{"compound": "HfTi3Ni2Si4", "space_group": "Amm2", "method": "SCAN", "remark": "doubtful: it includes the strain energy of another functional's geometry", "energy of mixing from Ti2NiSi2 and Hf2NiSi2 in the P4/mbm structure [meV/atom]": 0.931}
{"compound": "monoclinic Mg₄RhAu", "space_group": "P2/m, #10", "method": "DFT (PBEsol)", "density of states within about 0.4 eV of the Fermi level [states/eV per atom]": 0.408, "energy of mixing from Mg2Rh and Mg2Au in the I4/mmm structure [meV/atom]": 25.39}
{"compound": "triclinic Na₄CoO₄", "space_group": "P1̄, #2", "system": "neutral Na-site vacancy (V_{Na}) (site 3 of 4), 36-atom host supercell, chemical potentials taken from the elemental phases", "method": "HSE06 hybrid DFT", "remark": "not the ground state; doubtful: it includes the strain energy of another functional's geometry", "defect formation energy [eV]": 3.92}
{"compound": "AuCd2GaO4", "space_group": "Aem2", "method": "r2SCAN meta-GGA", "energy of formation [eV per atom]": -1.08}
{"compound": "orthorhombic ordered Cd₀.₂₅Zn₀.₇₅S₀.₂₅Te₀.₇₅", "space_group": "Pmm2, #25", "system": "neutral S on the Te site (S_{Te}) (next to 1 Cd and 3 Zn), 32-atom host supercell", "method": "DD-RSH-CAM", "calculated widest gap near the Fermi level [eV]": 1.704, "calculated gap between filled and empty levels [eV]": 1.704}
{"compound": "trigonal Sr₃SSe₂(112̄0) slab", "space_group": "P3̄m1, #164", "system": "d_slab = 6.5 Å", "method": "HISS", "calculated smallest direct gap [eV]": 2.303}
{"compound": "rhombohedral Pt₄Ag(101̄1) slab", "space_group": "R3̄m, #166", "system": "d_slab = 9.5 Å", "method": "r2SCAN meta-GGA", "density of states within about 0.2 eV of the Fermi level [states/eV per atom]": 1.264}
{"compound": "rhombohedral ordered In₀.₅Ga₀.₅F₃(112̄0) slab", "space_group": "R3̄, #148", "system": "d_slab = 5.2 Å", "method": "HISS", "calculated smallest direct gap [eV]": 7.286}
{"compound": "monoclinic ordered In₀.₄Al₀.₆P₀.₈Sb₀.₂", "space_group": "Cm, #8", "method": "HSE06 hybrid DFT", "shortest distance between two atoms [Å]": 2.369}
{"compound": "V4CrCo", "space_group": "P4/mmm", "method": "HSE06 hybrid DFT", "calculated band gap [eV]": 0.00}
{"compound": "triclinic ScAu₃O₆", "space_group": "P1̄, #2", "system": "Pt incorporated on the Au sublattice (Pt_{Au}) (site 1 of 3), 1 of 9 replaced", "method": "PET-OMat-S+D3(BJ) (machine-learned potential)", "substitution energy [eV]": -0.41}
{"compound": "cubic MgPtZn", "space_group": "F4̄3m, #216", "method": "HISS", "volume [Å³ per atom]": 18.7}
{"compound": "monoclinic Ti₅Ni₅Ge₆", "space_group": "Pm, #6", "system": "neutral Ti on the Ni site (Ti_{Ni}) (site 4 of 4), 32-atom host supercell", "method": "r2SCAN meta-GGA", "mean outward shift of the defect site's first shell of neighbours [Å]": 0.110, "largest shift of a host atom [Å]": 0.141}
{"compound": "orthorhombic MgHOF", "space_group": "Pnma, #62", "system": "Se incorporated on the O sublattice (Se_{O}), 1 of 8 replaced", "method": "HSE06 hybrid DFT", "remark": "doubtful: it includes the strain energy of another functional's geometry", "substitution energy [eV]": 5.03}
{"compound": "rhombohedral Al₆N₅As", "space_group": "R3, #146", "method": "HSE06 hybrid DFT", "calculated widest gap near the Fermi level [eV]": 3.221, "calculated gap between filled and empty levels [eV]": 3.221}
{"compound": "trigonal SrCa₂P₂", "space_group": "P3̄m1, #164", "method": "r2SCAN meta-GGA", "shear modulus (Hill average) [GPa]": 25.16, "Young's modulus (Hill average) [GPa]": 63.37, "elastic constant C11 [GPa]": 81.20, "elastic constant C12 [GPa]": 35.41, "elastic constant C13 [GPa]": 29.64, "elastic constant C33 [GPa]": 53.46}
{"compound": "tetragonal BaSr₄Ca(110) slab", "space_group": "P4/mmm, #123", "system": "d_slab = 13.3 Å", "method": "rev-vdW-DF2", "density of states within about 0.2 eV of the Fermi level [states/eV per atom]": 1.323}
{"compound": "SrPd", "space_group": "C2/m", "method": "PET-MAD-S 1.6 (machine-learned potential)", "volume [Å³ per atom]": 33.9}
{"compound": "tetragonal ordered Ta₀.₈Nb₀.₂(001) slab", "space_group": "I4/m, #87", "system": "d_slab = 11.5 Å", "method": "r²SCAN+SOC", "work function [eV]": 3.71}
{"compound": "MnIr2Al3", "space_group": "P4/mmm", "system": "(101) surface, 11.2 Å film", "method": "r²SCAN+rVV10", "density of states within about 0.2 eV of the Fermi level [states/eV per atom]": 0.347, "spin polarisation near the Fermi level [%]": -23.29, "largest spin moment on one atom [μB]": 3.836}
{"compound": "hexagonal Sn (elemental tin)", "space_group": "P6₃/mmc, #194", "system": "(0001) facet, 3.8 Å layer with hydrogen surface passivation", "method": "PBEsol+D3", "ionization potential [eV]": 4.80}
{"compound": "tetragonal YFe₂GeP(100) slab", "space_group": "I4mm, #107", "system": "d_slab = 3.9 Å", "method": "PBEsol+SOC", "work function [eV]": 4.16}
{"compound": "rhombohedral Mn₂Fe₄Ni", "space_group": "R3̄m, #166", "method": "MACE-MPA-0 (machine-learned potential)", "energy of formation [eV per atom]": 0.09}
{"compound": "monoclinic Sc₃TaNb₂C₆", "space_group": "C2/m, #12", "system": "neutral Nb on the Sc site (Nb_{Sc}) (site 2 of 2), 36-atom host supercell", "method": "HISS", "density of states within about 0.4 eV of the Fermi level [states/eV per atom]": 0.114}
{"compound": "Sn2Ni4SeS5", "space_group": "Cm", "method": "r2SCAN meta-GGA", "longitudinal speed of sound in a polycrystal [km/s]": 4.201, "transverse speed of sound in a polycrystal [km/s]": 2.221, "elastic Debye temperature [K]": 285.1}
{"compound": "tetragonal RbKCdO₂(110) slab", "space_group": "I4mm, #107", "system": "d_slab = 8.5 Å", "method": "SOGGA", "calculated band gap [eV]": 1.75}
{"compound": "orthorhombic Ba₂SrPd(010) slab", "space_group": "Immm, #71", "system": "d_slab = 6.1 Å", "method": "r²SCAN+SOC", "density of states within about 0.2 eV of the Fermi level [states/eV per atom]": 0.983}
{"compound": "rhombohedral Na₂ZrCl₆ (sodium hexachlorozirconate(IV))", "space_group": "R3̄, #148", "system": "2D form, N = 2 layers", "method": "MS-PBEl", "calculated smallest direct gap [eV]": 4.257}
{"compound": "theta-tantalum(III) nitride", "space_group": "P6̄m2, #187", "system": "Ti incorporated on the Ta sublattice (Ti_{Ta}), 1 of 18 replaced", "method": "r2SCAN meta-GGA", "lattice constant a [Å]": 2.933, "lattice constant c [Å]": 2.876, "mean distance from the doped site to its 6 nearest neighbours [Å]": 2.224, "change in volume per atom [%]": -0.468}
{"compound": "rhombohedral Ag₁₂In₆Sn", "space_group": "R3̄, #148", "system": "neutral Sn on the Ag site (Sn_{Ag}) (10-fold site), 38-atom host supercell, chemical potentials taken from the elemental phases", "method": "DFT (PBEsol)", "defect formation energy [eV]": 0.08}
{"compound": "trigonal CoPdNi", "space_group": "P3m1, #156", "method": "r2SCAN meta-GGA", "density of states within about 0.4 eV of the Fermi level [states/eV per atom]": 1.022, "spin polarisation near the Fermi level [%]": -67.02, "largest spin moment on one atom [μB]": 2.103}
{"compound": "tetragonal Mg₃TiRh₄", "space_group": "P4/mmm, #123", "method": "WC", "density of states within about 0.4 eV of the Fermi level [states/eV per atom]": 0.420}